Q: What does r²SCAN+rVV10 give for cubic ZrO2(111)/CoSi2(111) (remark: this method missed its lab check)?
A: The electronic permittivity of the film along the normal is 5.34.

Q: What does r²SCAN+rVV10 give for SrF2(110)/Ag(110) (remark: this method missed its lab check)?
A: The electronic permittivity of the film along the normal is 2.18.

Q: What does r²SCAN+rVV10 give for La2Si2O7(001)/RuO2(101) (remark: this method missed its lab check)?
A: The electronic permittivity of the film along the normal is 3.27.

Task: estimate the r²SCAN+rVV10 result for monoclinic ZrO2(110)/Ti(10-10), which rearranged (remark: this method missed its lab check).
Answer: electronic permittivity of the film along the normal 5.01

Task: estimate the r²SCAN+rVV10 result for YScO3(100)/Rh(110) (remark: this method missed its lab check).
Answer: electronic permittivity of the film along the normal 4.43

Q: What does r²SCAN+rVV10 give for I41/amd TiO2(101) on P42/mnm IrO2(100) (remark: carriers leaked into the film; this method missed its lab check)?
A: The electronic permittivity of the film along the normal is 5.95.

Q: What does r²SCAN+rVV10 give for tetragonal HfO2(001)/Cu(100) (remark: this method missed its lab check)?
A: The electronic permittivity of the film along the normal is 4.44.

Q: What does r²SCAN+rVV10 give for LaLuO3(111)/Ru(10-11) (remark: this method missed its lab check)?
A: The electronic permittivity of the film along the normal is 4.44.

Task: estimate the r²SCAN+rVV10 result for Fd-3m C(100) on P4/mmm TiAl(110), which rearranged (remark: this method missed its lab check).
Answer: electronic permittivity of the film along the normal 5.81

Q: What does r²SCAN+rVV10 give for P63/mmc BN(0001) on Fm-3m TaC(100) (remark: this method missed its lab check)?
A: The electronic permittivity of the film along the normal is 2.74.

Task: estimate the r²SCAN+rVV10 result for ferroelectric orthorhombic ZrO2(100)/Nb(100) (remark: this method missed its lab check).
Answer: electronic permittivity of the film along the normal 4.90

Q: What does r²SCAN+rVV10 give for MgF2(110)/Al(100) (remark: this method missed its lab check)?
A: The electronic permittivity of the film along the normal is 1.96.

Task: estimate the r²SCAN+rVV10 result for cubic LaAlO3(110)/TaC(100) (remark: this method missed its lab check).
Answer: electronic permittivity of the film along the normal 4.47

Task: estimate the r²SCAN+rVV10 result for BaZrO3(100) (distorted by relaxation)/Pd(100) (remark: this method missed its lab check).
Answer: electronic permittivity of the film along the normal 4.52

Task: estimate the r²SCAN+rVV10 result for SiO2(001) (P41212)/Mo(100) (remark: this method missed its lab check).
Answer: electronic permittivity of the film along the normal 2.25

Q: What does r²SCAN+rVV10 give for Si2CN4(100)/Au(111) (remark: this method missed its lab check)?
A: The electronic permittivity of the film along the normal is 2.90.